Computed values

Compound	Space group	System	Method	Remark	Result
an isolated pair of neutral K and Rb atoms	-	lowest electronic state found, classical scattering by the repulsive part of the potential, K striking Rb at rest, by laboratory energy	scalar-relativistic r2SCAN	not checked against measurements	nuclear stopping cross section at 146 eV 288 eV Å²; nuclear stopping cross section at 437 eV 485 eV Å²; nuclear stopping cross section at 1457 eV 765 eV Å²; nuclear stopping cross section at 4372 eV 1100 eV Å²
third transition state in the aqueous oxidation of the Ga-As bond of Ga(OH)2(H2O)-AsH2 (a cluster model of GaAs) by HO2⁻	-	3 further explicit waters, etchant at 1 mol/L, multistep oxidation; at this point: Ga-As breaks and 2 H transfers	ωB97M-V/SMD//B3LYP-D4	-	Ga-As Wiberg bond order (bond to the leaving group) 0.55; partial charge on the central Ga from IAO population analysis 1.14 e; leaving-arsenic IAO charge 0.77 e
underdense amorphous InGaZnO4 of density 5.53 g/cm³	-	Ga atom (neighbours O at 1.85, 1.89, 1.92 and 2.04 Å; H at 1.68 Å; nearest metal In at 2.98 Å; 1.68 Å from the defect) at an O vacancy holding one H (charge +1; as H on metal; the missing O was bonded to 3 In and 1 Ga; nearest metals Ga at 1.9 Å, In at 2.3 Å, In at 2.4 Å, In at 2.5 Å and In at 3.0 Å)	r2SCAN ΔSCF	not checked against measurements; a learned potential made the glass; without the cell's charged background, about 0.2 eV higher per unit of positive charge	core-electron binding energy shift ΔCEBE of Ga 2p from the Ga mean in the defect-free film -0.21 eV
interstitial Co inside the layer in free-standing monolayer 1T-PtSe2	-	-	HSE06	such sites, shapes and spins missed their lab check	minimum Co–Se distance for defect charge +1 2.43 angstrom; QB(Co) at q = +1 0.88 e; N_↑ − N_↓ (q = 0) 3 Bohr magnetons; minimum Co–Se distance for defect charge 0 2.43 angstrom; QB(Co) at q = 0 0.88 e; minimum Co–Se distance for defect charge -1 2.43 angstrom
the gas-phase protolysis Ir(MeCp)(chd) + N2H4 → Ir(NH2NH)(chd) + MeCpH	-	MeCpH: 1-methylcyclopentadiene, chd: 1,3-cyclohexadiene	ωB97X-D3(BJ)	-	newly formed Ir–N bond distance in product 1 1.98 angstrom; Mayer bond order of the new Ir-N bond in the first product 1.31; charge on Ir in the first product from Hirshfeld population analysis 0.10 e; H–C internuclear separation for the new bond in the second-listed product 1.11 angstrom; MBO of the newly formed H–C bond in product 2 0.92
OH-terminated amorphous SiO2 (4.1 OH nm⁻²)	-	band of the O-H stretch of hydrogen-bonded OH bonded to Si (the higher in wavenumber of 2 such; one mode per cell) at the reacting site before the step O-H* + SiMe2(NMe2)2 → O-SiMe(NMe2)2* + CH4, 1.5 nm² cell	rev-vdW-DF2	not checked against measurements; one small patch, and a learned potential made the glass	IR intensity per cell from the dynamic dipole normal to the surface 11 km/mol
surface vacancy V_Hf on Hf/Si-terminated HfSi2(001) (C49 structure)	-	ideal cut	r2SCAN	this method missed its lab check on pure metals' adatoms; its lowest form is Si vacancy plus Si on Hf's site; a lower path may exist; this ideal face wouldn't be stable in equilibrium	hopping barrier along [100] 2.34 eV; diffusion activation energy parallel to [100], including the defect formation energy, for the stoichiometric crystal at 300 °C 2.75 eV; migration barrier along [100] relative to the lowest metastable state on the path 2.18 eV; relative saddle energy (path ∥ [100], unreconstructed defect taken as zero) 2.14 eV
elementary step RhCl* → Rh* + Cl* on the (110) surface of RhAl with mixed Al/Rh termination	-	-	RPBE//rev-vdW-DF2	-	ETS − EIS, with the adsorbed reactant as initial state 0.12 eV
Al(CH3CH(CH2)CH3)2Cp adsorbed on Al-terminated Al3Ta(110)	-	-	rev-vdW-DF2	this method missed its lab check on binding energies; some starts fell apart, so it may be short-lived	free energy of adsorption with harmonic vibrational contributions at 200 °C and 10 Pa 0.43 eV; free energy of adsorption with harmonic vibrational contributions at 300 °C and 10 Pa 0.75 eV; free energy of adsorption with harmonic vibrational contributions at 400 °C and 10 Pa 1.06 eV
SiMe3(OMe) adsorbed on bare Ru(0001)	-	coverage 0.99 per nm², intact	r2SCAN+rVV10	-	distortion energy of the surface on adsorption 0.07 eV; adsorbate distortion energy 0.13 eV; interaction energy between the distorted adsorbate and distorted surface -1.24 eV; E_ads,nl (nonlocal dispersion part of the adsorption energy) -0.62 eV
unsupported w-ZnO(10-10) film (P6_3mc, 6 cation layers)	-	2×1 cell, with 2 × (O replaced by NH) on each face per 34 Å² cell	r2SCAN+rVV10	not checked against measurements	polar displacement at the film centre normalised to bulk, projected on the bulk polarisation direction 101 %; magnitude of the in-plane cation–anion polar displacement at the film center 0.630 angstrom; magnitude of the relative cation–anion displacement along the surface normal in the middle of the slab 0.000 angstrom
W	-	Ag–vacancy pair moving on the W sublattice, path: the lowest for long-range travel	RPBE	-	E_mig 1.71 eV
trivalent Si center back-bonded to two N atoms and one O atom near the Si(001)/Si2N2O interface	-	3.4 Å into the amorphous Si2N2O from interface 2, total charge 0, reaction: Si• + H2O → Si-OH + H	HISS	one path at one site in one model; the bonds that change differ from those named; the released atom ends up bonded, not free; not checked against measurements	ETS relative to neutral DB + H2O(g) 1.55 eV
unsupported 4-cation-layer HfO2 (111) slab cleaved from the cubic Fm-3m phase	-	bare, held to its symmetry	PBEsol on r2SCAN+rVV10 geometries	not checked against measurements; keeps its phase only while its symmetry is held	γ_surf (mean of both faces) 1.0 J/m^2; excess energy over the monoclinic bulk crystal (space group P21/c) 561.0 meV per cation; size of the vacuum-level shift from one face to the other 0.00 eV
unmodified molybdenum (110)	-	ordered monolayer of the thiol C11H24OS (R-SH → RS* + ½ H2, R = 11-hydroxyundecyl)	r2SCAN+rVV10 on rev-vdW-DF2 geometries	this kind of calculation missed its lab check	most favourable monolayer density in terms of energy per molecule (of 3.58, 4.09 and 4.77) 3.58 molecules/nm²
MeCN adsorbed on bare Cu(111)	-	coverage 1.14 per nm², intact	vdW-DF2	-	shortest bond from adsorbate N to surface Cu 2.18 angstrom
3C-SiC	F-43m, No. 216	Ca-on-Si substitution (Ca_Si), charge -1, 1 unpaired electron	PBEsol	from a small supercell, whose images affect the defect strongly	minimum calcium–carbon separation r_min 2.21 angstrom; distance from Ca to each of its 2nd to 4th closest C neighbours 2.21 angstrom
reaction CH3N(CH)CH2CN(CH3)CH3* + O* → CH3N(C)CH2CN(CH3)CH3* + OH* on the Ni(111) surface	-	-	r2SCAN+rVV10//rev-vdW-DF2	not checked against measurements	reaction energy at infinite separation of the adsorbed species -0.36 eV
an isolated pair of neutral He and Ta atoms	-	lowest electronic state found, relative to the separate atoms	scalar-relativistic PBE0	not checked against measurements	pair interaction energy at an interatomic distance of 0.1 Å 9052.8 eV; pair interaction energy at an interatomic distance of 0.125 Å 6196.2 eV; pair interaction energy at an interatomic distance of 0.15 Å 4437.6 eV; pair interaction energy at an interatomic distance of 0.2 Å 2464.2 eV; pair interaction energy at an interatomic distance of 0.25 Å 1490.8 eV; pair interaction energy at an interatomic distance of 0.3 Å 969.6 eV
amorphous ternary oxide containing indium and gallium in a mole ratio of 1 to 1	-	O atom (bonded to 2 In and 1 Ga; 3.60 Å from the defect) at interstitial H (charge -1; as a hydroxyl; nearest metals Ga at 2.4 Å, In at 2.6 Å, Ga at 2.9 Å, Ga at 3.0 Å and Ga at 3.1 Å)	r2SCAN	not checked against measurements; a learned potential made the glass; metals trap two of the electrons, and in HSE06 such forms are almost never as stable as charge +1; includes a lasting rearrangement of the glass; without the cell's charged background, about 0.2 eV higher per unit of positive charge; with the core hole its sign may differ	initial-state O 1s core-level binding energy shift relative to the O average in the defect-free film -0.23 eV; O 1s binding energy shift in the initial-state approximation, relative to the same atom without the defect -0.04 eV
Pt single atom on free-standing graphene with a V_C defect whose 3 nearest-neighbour atoms are substituted by N	-	-	rev-vdW-DF2 on r2SCAN+rVV10 geometries	the same calculation in r2SCAN+rVV10 missed its lab check	binding energy at the most stable site, relative to the free atom (positive = bound) 3.17 eV; transition-state energy relative to the isolated atom, for passage through the sheet -1.02 eV; energy at the global minimum site vs. adatom on the pristine sheet -1.31 eV; energy at the top of the pass-through path measured from the adatom state on the pristine monolayer 0.83 eV
anatase TiO2	-	(001) film at 0% biaxial strain, space group I41/amd, the ideal anatase cell's axes a ≤ b, single domain at 0 K and fixed strain	PBEsol	the same calculation in r2SCAN+rVV10 missed its lab check	mean static dielectric constant ε0 51.9; static dielectric constant εs normal to the film plane 29.6; static dielectric constant ε0 in the a direction 63.1; static dielectric constant along b 63.1; static permittivity εc 29.6
(10-14) surface of CoCl2	-	reaction Co(C2H5)* + Cl* + C2H6(g) → Co(C2H5)2* + HCl(g) at a top Co atom (originally bonded to 5 Cl), 1.49 nm² cell	RPBE//r2SCAN+rVV10	not checked against measurements; another spin state is close in energy; its electronic state is in doubt	reaction energy of the ligand's uptake 1.82 eV
the gas-phase dissociation SO2H2 → HSO2 + H	-	-	r2SCAN-D4//ωB97X-D3(BJ)	not checked against measurements	bond dissociation energy at 0 K 2.77 eV